First-principles data

compound, symmetry, method, heat of formation [eV per atom]
BaCuO2, Cmcm, MACE-MPA-0 (machine-learned potential), -1.8